compound, symmetry, case, functional, remark, average electron effective mass [m_e]
rock-salt SrTe, "Fm-3m, no. 225", +1.6% (001) biaxial strain, WC, doubtful, 0.35